optB88-vdW gives MgCd3S3Se (Pmmm, No. 47) (ε_biax = +0.75% in the (100) plane) an atomic volume of 21.2 Å^3/atom. DFT-PBEsol predicts that In2Al5As4Sb3 (R3m, No. 160) (uniaxial [0001] strain of -0.75%) has an energy difference ΔE with respect to the unstrained lattice of 0.477 meV atom⁻¹ and a longitudinal stress in uniaxial tension (+) or compression (−) of -0.735 GPa. r²SCAN+rVV10 gives Al2B3N3Sb2 (R3m, No. 160) a DOS near EF (about ±0.2 eV) of 0.207 states/eV per atom. r²SCAN+D3(BJ)-ATM gives C3H7NO2 (P-1) (at 2 GPa) (remark: doubtful) a hole eff. mass (directional harmonic avg.) of 3.766 m0.